Calculated properties

| formula | symmetry | system | measured | method | remark | result |
|---|---|---|---|---|---|---|
| amorphous indium gallium zinc oxide with an atomic ratio of In:Ga:Zn = 3:2:1 | - | O atom (bonded to 3 In and 1 Ga at 1.85 to 2.32 Å), defect-free, quenched sample 2 | - | r2SCAN with semicore states | such values missed their lab check; a learned potential made the glass; the sign means little, as η is near 1 | ¹⁷O QCC (C_Q) -2.69 MHz |
| Au adatom on free-standing O-doped 1H-WS2 monolayer (one upper-face S replaced by O) | - | - | - | rev-vdW-DF2 on r2SCAN+rVV10 geometries | not checked against measurements; a trap on the path costs more to leave | out-of-plane diffusion barrier across the sheet from the top side, from the landing site 6.64 eV; energy barrier for penetration through the sheet from below, measured from the landing site 6.89 eV |
| amorphous indium gallium zinc oxide with an atomic ratio of In:Ga:Zn = 1:1:4 | - | O atom (bonded to 1 In, 1 Ga and 1 Zn at 1.83 to 2.18 Å), defect-free, quenched sample 2 | - | r2SCAN with semicore states | such values missed their lab check; a learned potential made the glass | ¹⁷O QCC (C_Q) 5.17 MHz |
| TiCp(OMe)3 adsorbed on α-cristobalite SiO2(101) with 4.9 single silanols per nm² | - | coverage 0.61 per nm², intact | - | r2SCAN+rVV10 | - | substrate deformation energy E_def,sub 0.38 eV; adsorbate distortion energy 0.14 eV; adsorbate-surface interaction energy E_int at the adsorbed geometry -1.77 eV; E_c^nl contribution to E_ads -0.45 eV |
| cubic elemental tantalum (Ta) | Im-3m | migration of a lattice Ta atom into a neighboring V_Ta site, 2.86 Å jump with fractional vector 0.5, 0.5, 0.5 | - | r2SCAN | not checked against measurements | migration barrier 0.81 eV |
| amorphous In-Ga-Zn oxide (In:Ga:Zn = 1:2:1) | - | O atom (neighbours Ga at 1.88 Å (which has 4 O), Zn at 2.03 Å (4 O), Zn at 2.05 Å (4 O); 3.58 Å from the defect) at an O vacancy (charge +2; the missing O was bonded to 1 In and 2 Ga; nearest metals In at 1.8 Å, Ga at 2.1 Å, Ga at 2.9 Å, Zn at 3.2 Å and Ga at 3.3 Å), 1 eV broadening, energy scale calibrated to ZnO's measured peak | - | r2SCAN with a full core hole | such values missed their lab check; a learned potential made the glass | oxygen K-edge XAS onset (0.25 Mb cross-section threshold) 532.37 eV; centroid energy of the O K-edge absorption spectrum between 528 and 548 eV 538.26 eV; energy of the 1st of 3 peaks in the oxygen K-edge X-ray absorption spectrum 534.1 eV; energy position of oxygen K-edge XANES peak 2 of 3 537.7 eV; energy position of peak 3 of 3 in the O K-edge absorption spectrum 544.2 eV |
| W | Im-3m | Cu migration by the vacancy mechanism, path: the lowest for long-range travel, on W's site, paired with a vacancy of W | - | RPBE | the same calculation in PBEsol missed its lab check | lowest principal component of the activation elastic dipole tensor, transition state minus the orientation average of the ground state (positive if the crystal expands) -4.4 eV; middle eigenvalue of ΔP = P_saddle − ⟨P_ground state⟩, with ⟨ ⟩ the average over orientations (positive for lattice expansion) 2.5 eV; max. principal value of the migration dipole tensor, transition state minus orientational average of the ground state (> 0 for expansion) 2.9 eV |
| gas-phase reaction HfCl3(OtBu) → HfCl3 + OtBu | - | - | - | PBE0-D3(BJ) | - | r(Hf-O), leaving ligand, reactant geometry 1.855 Å; Σ(Wiberg-Mayer bond orders) to the leaving ligand 1.19; inverse compliance constant of the breaking bond 505 N/m; q_Bader(leaving ligand) in the reactant -0.55 e; unrelaxed electronic dissociation energy 549 kJ/mol |
| *SiHF3 → *SiF3 + *H on C54-TiSi2(111) (Si-terminated) | - | - | - | rev-vdW-DF2 | not checked against measurements; a pose with a barely broken bond is lower | reaction energy for separately adsorbed reactants and products -0.52 eV |
| SF6 on an initially clean, non-crystalline InGaZnO4 surface | - | coverage 0.86 per nm², intact | - | RPBE-D3//r2SCAN+rVV10 | not checked against measurements; one small patch, and a learned potential made the glass | E_slab+ads − E_slab − E_ads,free -0.27 eV |
| ZB gallium monoarsenide | - | Ni_Ga | GaAs (F-43m): defect level above the valence band = 0.35 eV (for Ni, acceptor, Ga site), defect level above the valence band = 0.345 eV (for Ni, deep acceptor, electroluminescence) | DD-RSH-CAM | spin-orbit coupling matters here, and is left out; may be too deep; less sure for a partly filled d or f shell; this method missed its lab check | acceptor ionization energy (0/−) 0.32 eV; charge-state transition level (0/−) under the CBM 1.25 eV |
| a-SiBCN (8 at.% H, Si28B24N54C8H10 supercell) | - | one N2 molecule, at one cell's bottleneck, in a ring of 8 Si, 3 B and 11 N atoms, centred 1.91 Å from the nearest atom of the undisturbed glass, closest contact N to H 2.21 Å | - | PBE0-D3(BJ) on r2SCAN+rVV10 geometries | not checked against measurements; the glass is a bond-switching model; for the intact gas, which may also react with the glass; counted from a lower form of the glass | activation energy for diffusion, from the most stable site to the top of the easiest path through the glass 1.44 eV |
| hydroxylated α-Al2O3(0001), with 15.3 bridging OH per nm² | - | Al atom (in C2H5Al; bonded to C, and to 3 O of the surface) of the adsorbed product of the step O-H* + O-AlEt2* → (O)2AlEt* + C2H6 (earlier: AlEt3 monomer binds at O-H and loses Et as C2H6), coverage 0.73 per nm² | - | HSE06 ΔSCF on r2SCAN+rVV10 geometries | not checked against measurements; the product may have lower forms | Al 2p3/2 core-level shift relative to Al bonded to 3 C in gas-phase AlEt3 -1.65 eV |
| elemental silicon-I | - | nearest-neighbor Al_Si–Au_Si pair, charge +1, spin 1/2, about Cs symmetry, nucleus: Au with 3 Si at 2.42 to 2.45 Å and 1 Al at 2.56 Å, part of the defect, 2.42 Å from the atom with the most spin | - | DD-PBE0 on HSE06 geometries | - | spin density integrated over the atom's Voronoi cell 0.132 electrons |
| the gas-phase reaction Al(C2H5)2(CH3) → Al(C2H5)2 + CH3 | - | - | - | rev-vdW-DF2//PBE0-D3(BJ) | not checked against measurements | enthalpy of reaction at 298 K 326.5 kJ/mol |
| a-MgSiO3 | - | reaction Si-O + NH3 → Si-NH2 + H-O of one molecule with one Si-O bond, at one 1.62 Å bond picked as typical, with the attacked Si bonded to 4 O, and the leaving O to 1 Si and 3 Mg at angles of 80°, 128° and 139° to the bond | - | r2SCAN on r2SCAN+rVV10 geometries | the same calculation in r2SCAN+rVV10 missed its lab check on reaction energies; a learned potential made the glass; other bonds change too; the search is unsure in glasses with a metal; includes a settling of the glass itself; counted from a lower form of the glass | reaction energy ΔE referenced to the isolated molecule and the bare glass, negative if favorable 1.95 eV |
| cubic copper (Cu) | Fm-3m | freestanding (100) thin film (t = 1.07 nm), 6 atomic layers, with 7.8 H atoms/nm² adsorbed in an ordered layer on the top face, 300 K, current along [011] | - | PBEsol on rescaled r2SCAN geometries | not checked against measurements | width-normalized ballistic conductance at ΔE_F = -0.2 eV 9.87 G₀/nm; width-normalized ballistic conductance at ΔE_F = -0.1 eV 9.78 G₀/nm; width-normalized ballistic conductance at ΔE_F = +0.1 eV 11.5 G₀/nm; width-normalized ballistic conductance at ΔE_F = +0.2 eV 11.3 G₀/nm |
| Cu_Mo in free-standing monolayer 2H-MoS2 | - | - | - | rev-vdW-DF2 | not checked against measurements | neutral-state formation energy (reference phases: FCC Cu, BCC Mo) 6.11 eV |
| bare Ru(0001) slab | - | reaction CoCp(CO)2 → C7H4CoO2* + H* (by C-H scission; CoCp(CO)2 = dicarbonyl(cyclopentadienyl)cobalt) at a full inhibitor layer of butanethiol (bound by BuSH → C4H9S* + ½ H2; 5.7 per nm²), 1.57 nm² cell, gas at 10 Pa | - | transition-state theory on r2SCAN+rVV10 | not checked against measurements; a higher saddle may lie on the way; an unconfirmed saddle; assumes that the H is carried off; the inhibitors move aside, over an unknown barrier; with estimated vibrations | log10 of the net rate per site in s⁻¹ at 150 °C, ignoring competing reactions -31.1; log10 of the net rate per site in s⁻¹ at 250 °C, ignoring competing reactions -25.5; log10 of the net rate per site in s⁻¹ at 350 °C, ignoring competing reactions -21.6 |
| polar orthorhombic Hf0.5Zr0.5O2 (space group 29) with cation-site Al at 6.25% and compensating O vacancies on 1.56% of the O sublattice | - | (001) film at -2% biaxial strain, one quasi-random Hf15Zr15Al2O63 cell, single domain, axis 1 the long one and 3 along the polarization as counted from fluorite | - | r2SCAN | not checked against measurements | d33,eff of a clamped film along the film normal -1.89 pm/V |
| the reaction CH3CCH2* → CH2CCH2* + H* on Co(0001) | - | - | - | rev-vdW-DF2 | - | carbon-hydrogen distance in the activated complex (bond being broken) 1.57 Å; magnitude of the TS imaginary frequency with the slab atoms held fixed 961 cm^-1; transition-state net Bader charge of the adsorbate -0.61 e; ZPVE correction to the forward barrier height -0.14 eV |
| C substituting for one Si atom at a depth of 5.4 Å in Sc-terminated ScSi(010) | - | axes c < a < b | - | RPBE on rescaled rev-vdW-DF2 geometries | the same calculation in rev-vdW-DF2 missed its lab check on pure metals; run without spin, though it may be magnetic | substitutional defect formation energy (μ_C from gaseous CH4 minus 2 H2, μ_Si from bulk solid Si) 3.67 eV |
| elementary step IrF4* + * → IrF3* + F* on Ir(111) | - | - | - | harmonic transition-state theory on rev-vdW-DF2 | this method missed its lab check on barriers | base-10 logarithm of the forward reaction rate constant in s⁻¹ at 200 °C 9.2; base-10 logarithm of the forward reaction rate constant in s⁻¹ at 300 °C 9.7; base-10 logarithm of the forward reaction rate constant in s⁻¹ at 400 °C 10.1; log₁₀(k_−1/s⁻¹), reverse step, per site with θ = 1 for each reacting adsorbate, T = 300 °C 4.8 |
| cubic indium monoarsenide | F-43m | S_As, charge +1, no free-carrier scattering, 1e20 defects/cm³ | - | PBEsol (partly with r2SCAN force constants) + T-matrix and Boltzmann transport | the same calculation in r2SCAN missed its lab check on dopants that give free carriers; the defect's scattering is probably a little low; the host's gap nearly or wholly closes in this functional | k_L (T = 300 K, boundary scattering length 20 nm) 2.92 W m-1 K-1; k_L (T = 300 K, boundary scattering length 100 nm) 6.08 W m-1 K-1; k_L (T = 300 K, boundary scattering length 1000 nm) 11.8 W m-1 K-1 |
| aqueous conversion of [Ce(HO2)3(H2O)4]⁺ (roughly bicapped square antiprismatic, singlet, ligand bound by 3 O and 3 OH, protonated at coordinated O ×3) to [Ce(HO2)3(H2O)2]⁺ (dodecahedral, singlet, ligand bound by 3 O and 3 OH, protonated at coordinated O ×3) | - | balanced by liquid water; ligand, in any protonation state: peroxide | - | PBE0-D3(BJ)/SMD//B3LYP-D4 with no outer waters | not checked against measurements | ΔG°(25 °C) 3.7 kJ/mol |
| InAs (F-43m) with Be replacing 3.12% of the In atoms (5.6×10²⁰ cm⁻³) | - | periodic array of neutral dopants, at the undoped r2SCAN+rVV10 lattice, no spin-orbit coupling | - | LAK on r2SCAN geometries | not checked against measurements | energy of the VBM above the Fermi level for the undoped host at the same hole concentration, assuming rigid bands 0.176 eV; rigid-band density of states at the Fermi level of the undoped host at the same hole concentration 4.9e+21 per eV per cm³ |
| amorphous In-Zn oxide (In:Zn = 1:5) | - | O atom (neighbours Zn at 1.96 Å (which has 4 O), Zn at 1.97 Å (4 O), Zn at 2.08 Å (4 O), Zn at 2.18 Å (3 O); 2.72 Å from the defect) at an O vacancy (charge 0; the missing O was bonded to 4 Zn; nearest metals Zn at 1.4 Å, Zn at 1.7 Å, Zn at 2.1 Å, Zn at 2.5 Å and Zn at 3.6 Å) | - | LAK on r2SCAN geometries | such values missed their lab check; a learned potential made the glass | ¹⁷O QCC (C_Q) -1.69 MHz; η (EFG) 0.82 |
| gas-phase reaction TaI5 + SiH4 → TaHI4 + SiH3I | - | - | - | transition-state theory on r2SCAN-D4//PBE0-D3(BJ) | not checked against measurements | log10 of the effective first-order rate constant in s⁻¹ for 100 Pa of coreactant at 200 °C -4.7; log10 of the effective first-order rate constant in s⁻¹ for 100 Pa of coreactant at 300 °C -3.4; log10 of the effective first-order rate constant in s⁻¹ for 100 Pa of coreactant at 400 °C -2.5 |
| a-Si3N4 with 4.3 NH2/nm² and 4.3 NH/nm² | - | reaction N-H* + WCl5 → N-WCl4* + HCl at a full inhibitor layer of acetic acid (bound by AcOH + NH2* → C2H3O2* + NH3; 4.3 per nm²), less one molecule per cell,, 1.16 nm² cell, gas at 10 Pa | - | transition-state theory on rev-vdW-DF2//r2SCAN+rVV10 | not checked against measurements; an unconfirmed saddle; its edge-sharing tetrahedra may be unusually reactive; one patch of a glass that a learned potential made; the slab has a lower form; with estimated vibrations | activation energy for reaction out of the adsorbed state from the Arrhenius equation at 400 °C 1.49 eV; log10 of the forward rate constant from the adsorbed state (s⁻¹) at 400 °C 2.1; log10 of the reaction probability at 400 °C -7.7 |
| monoclinic hafnium(IV) oxide | - | nearest-neighbor Al_Hf–V_O pair, charge 0, spin 1/2, on the O site with 3 Hf at a mean 2.08 Å, about C1 symmetry | - | PBEsol on HSE06 geometries | - | total spin population on the Al atoms 0.07 electrons; total spin population on the Hf atoms 0.57 electrons; total spin population on the O atoms 0.36 electrons |
| clean (100) facet of TiN | - | ordered monolayer of the phosphonic acid C6H7O3P (R-PO(OH)2 → RPO3* + H2, R = phenyl), 3.2 molecules per nm², 2 per cell | - | r2SCAN+rVV10 on rev-vdW-DF2 geometries | not checked against measurements | average reaction energy per adsorbate (uncoated surface and gas as reference, negative = favourable) -3.76 eV; Φ_bare 2.79 eV |
| organosilicate glass (SiCOH) with CH2 as a quarter of its bridges (modelled as Si32C16O48H32) | - | reaction Si-O + H2O → Si-OH + H-O of one molecule with one Si-O bond, at one 1.63 Å bond picked as typical, with the attacked Si bonded to 4 O, and the leaving O to 2 Si at an angle of 144° to the bond | - | r2SCAN+rVV10 | the glass is a bond-switching model | calculated E_g(Γ) before the molecule arrives 5.35 eV; calculated Γ-point band gap of the supercell in the pre-reaction complex 5.32 eV; calculated zone-centre energy gap of the cell at the reaction's saddle point 5.24 eV; calculated E_g(Γ) of the product cell 5.33 eV |